With r²SCAN on HSE06 geometries, we obtain for Cl on C's site next to P on Si's site in 4H-SiC (space group P63mc) (4H polytype, charge +1, spin 1/2, on the hexagonal site of C and the hexagonal site of Si, about Cs symmetry, nucleus: C with 4 Si at 1.86 to 1.89 Å, 4.39 Å from the atom with the most spin, mean of 2 alike) (remark: in a test radical the isotropic part was over 25% off the all-electron value) an A$_{iso}$(¹³C) of 23.7 MHz and a ¹³C anisotropic hyperfine parameter b (A∥ = a + 2b) of 1.07 MHz.
Calculations on Ni at a substitutional site in diamond (carbon) (charge -2, spin 1, about C3v symmetry, nucleus: C with 4 C at 1.48 to 1.56 Å, 2.51 Å from the atom with the most spin, mean of 3 alike) with r²SCAN on HSE06 geometries (remark: in a test radical the isotropic part was over 25% off the all-electron value) yield an A$_{iso}$(¹³C) of 7.17 MHz and a ¹³C anisotropic hyperfine parameter b (A∥ = a + 2b) of 1.06 MHz.